DFT results

With MACE-MPA-0 (machine-learned potential), we obtain for Pd5Ge2 (space group R-3m) an elastic stiffness c11 of 169.2 GPa, an elastic stiffness c12 of 184.8 GPa, an elastic stiffness c13 of 107.3 GPa, an elastic stiffness c33 of 113.0 GPa and an elastic stiffness c44 of 30.05 GPa. With SevenNet-l3i5 (machine-learned potential), we obtain for CdMg2Bi2 (space group P-3m1) an elastic stiffness c11 of 28.36 GPa, an elastic stiffness c12 of 41.45 GPa, an elastic stiffness c13 of 29.90 GPa, an elastic stiffness c33 of 55.06 GPa and an elastic stiffness c44 of -8.50 GPa. Calculations on TaNb (space group R-3m) with PET-OMAD-S (machine-learned potential) yield an elastic stiffness c11 of 126.8 GPa, an elastic stiffness c12 of 213.4 GPa, an elastic stiffness c13 of 156.4 GPa, an elastic stiffness c33 of 185.7 GPa and an elastic stiffness c44 of -66.45 GPa. Calculations on Ga2S2Te (space group I4/mmm) with PET-MAD-S 1.6 (machine-learned potential) yield an elastic stiffness c11 of -14.43 GPa, an elastic stiffness c12 of 167.2 GPa, an elastic stiffness c13 of 65.16 GPa, an elastic stiffness c33 of 94.26 GPa and an elastic stiffness c44 of -2.33 GPa. With SevenNet-l3i5 (machine-learned potential), we obtain for MgAgZnSb (space group F-43m) an elastic stiffness c11 of 41.81 GPa, an elastic stiffness c12 of 60.00 GPa and an elastic stiffness c44 of -14.59 GPa. With PET-OMat-S (machine-learned potential), we obtain for AuCrS2 (space group P-3m1) an elastic stiffness c11 of 117.2 GPa, an elastic stiffness c12 of 67.08 GPa, an elastic stiffness c13 of 71.32 GPa, an elastic stiffness c33 of 118.1 GPa and an elastic stiffness c44 of -49.14 GPa. Calculations on face-centered cubic elemental tantalum with revPBE (remark: doubtful: the cell is unstable against strain in DFT) yield an elastic stiffness c11 of 119.3 GPa, an elastic stiffness c12 of 220.8 GPa and an elastic stiffness c44 of 68.58 GPa. With PET-OMat-S (machine-learned potential), we obtain for TiWPtCu (space group P4mm) an elastic stiffness c11 of 175.2 GPa, an elastic stiffness c12 of 239.2 GPa, an elastic stiffness c13 of 174.9 GPa, an elastic stiffness c33 of 277.2 GPa and an elastic stiffness c44 of 74.68 GPa. Calculations on YAlPAs (space group R3m) with DFT (PBEsol) (remark: doubtful: the cell is unstable against strain in DFT) yield an elastic stiffness c11 of 80.58 GPa, an elastic stiffness c12 of 44.85 GPa, an elastic stiffness c13 of 43.67 GPa, an elastic stiffness c33 of 120.4 GPa and an elastic stiffness c44 of -16.38 GPa. With SevenNet-0 (machine-learned potential), we obtain for Zn6O4SeS (space group P-3m1) an elastic stiffness c11 of 190.4 GPa, an elastic stiffness c12 of 146.8 GPa, an elastic stiffness c13 of 107.3 GPa, an elastic stiffness c33 of 230.4 GPa and an elastic stiffness c44 of 28.00 GPa. Calculations on body-centered cubic elemental ruthenium with PET-OMat-S (machine-learned potential) (remark: doubtful: the cell is unstable against strain in DFT) yield an elastic stiffness c11 of -25.22 GPa, an elastic stiffness c12 of 363.0 GPa and an elastic stiffness c44 of 141.2 GPa. Calculations on HfNbO4 (space group P-4m2) with MACE-MPA-0 (machine-learned potential) yield an elastic stiffness c11 of 354.8 GPa, an elastic stiffness c12 of 249.4 GPa, an elastic stiffness c13 of 90.14 GPa, an elastic stiffness c33 of 287.2 GPa and an elastic stiffness c44 of -53.12 GPa.